## AlInZr2 [I4/mmm, #139], substitutional Cd on the Al site (Cd_Al), substitution level 1/8
HSE06 results
electronic density of states near the Fermi level (within about 0.4 eV): 0.532 states/eV per atom

## KLaGeSe4 [P21], neutral Se vacancy (site 2 of 4), 28-atom cell, from the pure elements
HSE06 results
remark: doubtful: it includes the strain energy of another functional's geometry
formation enthalpy: 1.50 eV